Calculated properties

We ran DFT (PBEsol) on the band of the Si-O stretch of OH bonded to Si (mixed with the bend of OH bonded to Si; motion of the slab's own bonds; the higher in wavenumber of 2 such; 5 modes per cell) at the reacting site before the step B-O-H* + HfCl4 → B-O-HfCl3* + HCl (earlier: BCl3 binds at O-H and loses Cl as HCl, then H2O replaces the grafted group's Cl with OH, releasing HCl (twice)) on hydroxylated (101) face of α-cristobalite SiO$_2$ with 4.9 OH nm⁻² present as single silanols (1.6 nm² cell) (remark: such values missed their lab check in r2SCAN+rVV10) and found that its harmonic wavenumber (intensity-weighted mean) is 945 cm-1.